BAs [F-43m], P on B's site at the As core of the 90° Shockley partial, Burgers vector 1/6⟨112⟩, line along ⟨110⟩, glide plane (111), core structure: glide set, with the double-period reconstruction, one defect per 13.5 Å of line | HSE06 on r2SCAN geometries (remark: not checked against measurements; includes the potential of a charged line, which depends on the cell; an electronic state is unsure) | charge transition level ε(+1/-2) at the dislocation core, relative to the bulk VBM 0.22 eV